Calculated properties

Formula, Space group, System, Method, Result, experiment
Ti4BC, Imma, at 16 GPa, r2SCAN, cell volume per atom 13 A^3/atom, -
Sn4SbAs2, Ama2, -, PBEsol, heat of formation 0.0 eV atom⁻¹, -
intermetallic Ni3Ag2In, C2, -, r2SCAN, "lattice parameter a 8.458 Å; b lattice parameter 4.542 Å; length of lattice vector c 5.248 Å; ρ 9.835 g/cm3; nearest-neighbor distance averaged over all atoms 2.593 Å; ∠(a, c) of the conventional cell 121.9 deg", -
A15 Zr3Au, -, +3% biaxial strain in the (111) plane, EAM (force field), strain energy Es 0.570 meV/atom; half-trace of the in-plane stress tensor (compression negative) 0.264 GPa, -
L12 Fe3Ga, -, -2.25% uniaxial strain along [111], LDA (VWN), electronic DOS in a window of about ±0.2 eV centered on the Fermi energy 0.669 states/eV per atom; average electron speed at the Fermi level 2.551 10⁵ m/s; spin polarization near the Fermi level 5.75 %; highest spin magnetic moment among all atomic sites 2.240 μ_B, "unstrained Fe3Ga (Fm-3m): ordered moment 2.18 μB (for Fe, 298 K, site D)"
ordered Cd0.25Hg0.75S, P-43m, -1.5% biaxial strain in the (110) plane, r2SCAN, ρ 6.824 g/cm3; nearest-neighbor distance averaged over all atoms 2.544 Å; shortest center-to-vertex distance in the Hg coordination polyhedron 2.551 Å; maximum first-shell bond length around mercury 2.568 Å; out-of-plane strain ε⊥ for the (110) orientation 1.645 %, -
Mg3BN3, P4/mmm, +0.75% biaxial strain in the (100) plane, PBEsol, strain energy Es 1.091 meV/atom; half-trace of the in-plane stress tensor (compression negative) 2.330 GPa, -
potassium gold copper selenide K2AuCuSe2, C2/m, +1.5% biaxial strain in the (010) plane, PBEsol, electron band mass 0.33 m_0, -